When Mg2NbN3 in Cmce is calculated with r2SCAN meta-GGA, the theoretical density is 4.049 g/cc, the mean nearest-neighbour distance is 1.963 Å, the a-axis length is 5.718 Å, the unit-cell parameter b is 10.68 Å, the unit cell dimension c is 9.858 Å and the mean Nb-site bond distance (CN = 4) is 1.957 Å.
When Zr2Fe2Ir4CoNi3Ga4 in Fmm2 is calculated with DFT (PBEsol), the theoretical density is 12.10 g/cc, the mean nearest-neighbour distance is 2.551 Å, the a-axis length is 7.944 Å, the unit-cell parameter b is 7.953 Å, the unit cell dimension c is 13.70 Å and the mean Zr-site bond distance (CN = 12) is 2.753 Å.
When MgRh6Pd in C2/m is calculated with DFT (PBEsol), the theoretical density is 11.13 g/cc, the mean nearest-neighbour distance is 2.686 Å, the a-axis length is 8.528 Å, the unit-cell parameter b is 3.830 Å, the unit cell dimension c is 7.660 Å and the β (conventional cell) is 116.8 degrees.
We ran r2SCAN meta-GGA on CsHN₂MoO₉ in P2₁/c, No. 14 and found that its theoretical density is 2.967 g/cc, its mean nearest-neighbour distance is 1.463 Å, its a-axis length is 5.801 Å, its unit-cell parameter b is 14.24 Å, its unit cell dimension c is 11.87 Å and its β (conventional cell) is 113.5 degrees.
When zinc phosphide in R-3c, No. 167 is calculated with r2SCAN meta-GGA, the theoretical density is 4.974 g/cc, the mean nearest-neighbour distance is 2.365 Å, the a-axis length is 6.200 Å, the unit cell dimension c is 15.53 Å and the mean P-site bond distance (CN = 6) is 2.487 Å. As measured, Zn3P2 (tetragonal, P42/nmc) has a density of 4.55 g/cm³ (286 K).
When Sb2O3 in C2/m is calculated with r2SCAN+D3(BJ), the theoretical density is 6.362 g/cc, the mean nearest-neighbour distance is 2.094 Å, the unit-cell parameter b is 3.260 Å, the β (conventional cell) is 132.8 degrees and the first-shell ⟨d⟩ at the O site is 2.195 Å. In experiments on Sb2O3 (phase not stated), the density is 5.5 g/cm³.
When Ba₂OHI in P-1, No. 2 (P-1 ordering, 57% unlike pairs) is calculated with r2SCAN meta-GGA, the theoretical density is 4.744 g/cc, the mean nearest-neighbour distance is 2.728 Å, the a-axis length is 7.355 Å, the unit-cell parameter b is 9.013 Å and the unit cell dimension c is 9.699 Å.
When K2TaBr6 in Fm-3m is calculated with r2SCAN meta-GGA, the theoretical density is 4.261 g/cc, the mean nearest-neighbour distance is 2.815 Å, the a-axis length is 10.48 Å and the mean K-site bond distance (CN = 12) is 3.706 Å.
We ran r2SCAN+D3(BJ) on SrBi4O6Br2 in I4/mmm and found that its theoretical density is 7.930 g/cc, its mean nearest-neighbour distance is 2.409 Å, its a-axis length is 3.939 Å, its unit cell dimension c is 31.82 Å and its mean Sr-site bond distance (CN = 8) is 2.554 Å.
We ran r2SCAN meta-GGA on GeSn₈C₃ in P3m1, No. 156 and found that its theoretical density is 6.192 g/cc, its mean nearest-neighbour distance is 2.328 Å, its a-axis length is 3.456 Å, its unit cell dimension c is 27.44 Å and its first-shell ⟨d⟩ at the Sn site is 2.743 Å.
We ran r2SCAN+rVV10 on ZnMnO₂F₂ in Cmmm, No. 65 and found that its theoretical density is 4.848 g/cc, its mean nearest-neighbour distance is 1.875 Å, its a-axis length is 6.083 Å, its unit-cell parameter b is 7.083 Å, its unit cell dimension c is 3.026 Å and its mean Zn-site bond distance (CN = 6) is 2.076 Å.
We ran DFT (PBEsol) on Hg₂MnPN₄ in Fmm2, No. 42 and found that its theoretical density is 8.920 g/cc, its mean nearest-neighbour distance is 1.853 Å, its a-axis length is 6.413 Å, its unit-cell parameter b is 6.414 Å, its unit cell dimension c is 9.832 Å and its mean Hg-site bond distance (CN = 4) is 2.277 Å.
When MnSiAl2 in I4/mmm is calculated with DFT (PBEsol), the theoretical density is 4.266 g/cc, the mean nearest-neighbour distance is 2.614 Å, the a-axis length is 3.696 Å, the unit cell dimension c is 7.806 Å and the mean Si-site bond distance (CN = 12) is 2.663 Å.
We ran r2SCAN meta-GGA on Rh₂NiAl₄ intermetallic in R-3m, No. 166 and found that its theoretical density is 6.244 g/cc, its mean nearest-neighbour distance is 2.496 Å, its a-axis length is 4.142 Å, its unit cell dimension c is 20.00 Å and its mean Rh-site bond distance (CN = 8) is 2.531 Å.
We ran r2SCAN+D3(BJ) on ZrSeTe in P3m1, No. 156 and found that its theoretical density is 5.838 g/cc and its mean nearest-neighbour distance is 2.759 Å.
When W5Te8 in C2/m is calculated with r2SCAN meta-GGA, the theoretical density is 10.27 g/cc, the mean nearest-neighbour distance is 2.682 Å, the a-axis length is 12.53 Å, the unit-cell parameter b is 7.777 Å, the unit cell dimension c is 8.912 Å and the β (conventional cell) is 133.8 degrees.